Calculated properties

[r2SCAN] (103)-oriented tetragonal Zr2Ge surface [I4/mcm]: surface energy per unit area = 2.12 J m-2
[r2SCAN] (21-30)-oriented hexagonal Sn2NiHf6 surface [P-62m], spin-unpolarized: surface energy per unit area = 1.89 J m-2
[r2SCAN] (010)-oriented orthorhombic Mn5GeSi2 surface [Amm2]: surface energy per unit area = 1.72 J m-2
[r²SCAN+rVV10] (201)-oriented monoclinic InSb3Se6 surface [P2_1/m]: surface energy per unit area = 0.27 J m-2
[r2SCAN] (10-11)-oriented CaCu5-type lanthanum pentanickel surface [P6/mmm]: surface energy per unit area = 1.93 J m-2
[r²SCAN+rVV10] Hg2GeSiSb4 [I-4], (100) surface: surface energy per unit area = 0.57 J m-2
[r2SCAN] (201)-oriented monoclinic BaSiP2 surface [C2/c] (remark: perhaps lowered by a distortion): surface energy per unit area = 0.67 J m-2
[r2SCAN] CsTe2O6 [R-3m], (0001) surface: surface energy per unit area = 0.69 J m-2
[r2SCAN] Ca2PbSi3O9 [P-1], (001) surface: surface energy per unit area = 0.24 J m-2
[r2SCAN] (211)-oriented cubic V6GeSi surface [Pm-3]: surface energy per unit area = 2.37 J m-2
[r²SCAN+rVV10] In3SnI5 [P212121], (013) surface (remark: perhaps lowered by a distortion): surface energy per unit area = 0.25 J m-2
[r2SCAN] LaRh3P [I4mm], (110) surface: surface energy per unit area = 1.49 J m-2
[r2SCAN] cubic Dy2Sn2O7 (dysprosium stannate) [Fd-3m], (111)-oriented surface (remark: may be polar): surface energy per unit area = 1.65 J m-2
[r²SCAN+rVV10] (010)-oriented orthorhombic PtAgPS2 surface [Cmc2_1]: surface energy per unit area = 0.84 J m-2
[r2SCAN] (011)-oriented orthorhombic YNa5O4 surface [Immm] (remark: may be polar): surface energy per unit area = 0.73 J m-2
[r2SCAN] (011)-oriented orthorhombic Zn2NI surface [Pnma]: surface energy per unit area = 0.45 J m-2
[r²SCAN+rVV10] (111)-oriented orthorhombic SnFe5 surface [Cmmm]: surface energy per unit area = 1.96 J m-2
[r²SCAN+rVV10] (010)-oriented orthorhombic YGeTe4 surface [Cmc2_1]: surface energy per unit area = 0.19 J m-2
[r2SCAN] ScHf5N5 [C2/m], (20-1) surface: surface energy per unit area = 1.72 J m-2
[r2SCAN] (02-21)-oriented trigonal In2Te surface [P-3m1]: surface energy per unit area = 0.24 J m-2
[r2SCAN] Ta2B [I4/mcm], (001) surface: surface energy per unit area = 3.02 J m-2
[r2SCAN] rhombohedral Ba3Mn2O8 (barium manganate(V)) [R-3m], (01-15)-oriented surface: surface energy per unit area = 0.61 J m-2
[r2SCAN] (211)-oriented cubic IrRuSc2 surface [Fm-3m]: surface energy per unit area = 2.34 J m-2
[r²SCAN+rVV10] (20-1)-oriented monoclinic AgGe3Te4 surface [Pm]: surface energy per unit area = 0.48 J m-2
[r2SCAN] (111)-oriented tetragonal AlNi6W surface [P4/mmm], spin-unpolarized: surface energy per unit area = 2.55 J m-2
[r2SCAN] LaVO3 [Pnma], (100) surface: surface energy per unit area = 1.40 J m-2
[r2SCAN] (21-34)-oriented rhombohedral La3PbO6 surface [R-3]: surface energy per unit area = 0.89 J m-2
[r²SCAN+U] (100)-oriented olivine magnesium orthogermanate surface: surface energy per unit area = 1.14 J m-2
[r2SCAN] (130)-oriented orthorhombic Ni4DySi surface [Cmmm], spin-unpolarized: surface energy per unit area = 2.11 J m-2
[r2SCAN] (10-12)-oriented trigonal Sn3Te2Se surface [P-3m1]: surface energy per unit area = 0.19 J m-2
[r2SCAN] tetragonal BaTe2 (barium ditelluride) [I4/mcm], (112)-oriented surface: surface energy per unit area = 0.38 J m-2
[r²SCAN+rVV10] (01-11)-oriented trigonal ScCa2O3 surface [P-3m1]: surface energy per unit area = 1.11 J m-2